{"compound": "a free-standing (112) film of 8 cation layers cut from tetragonal (P42/nmc) Hf0.5Zr0.5O2", "system": "indexed on a 3.6 × 3.6 × 5.2 Å cell, Hf and Zr in alternate planes, at -1.5% biaxial strain, bare", "method": "r²SCAN on r²SCAN+rVV10 geometries", "remark": "not checked against measurements", "magnitude of the difference between its faces' vacuum levels [eV]": 0.01}